First-principles data

With r2SCAN with HSE06 band edges, we obtain for the crystalline Nb3TiN4/amorphous Al2O3 interface, with 2 interfacial O atoms per nm² (remark: a learned potential made the glass; doubtful) a p-SBH of 3.617 eV.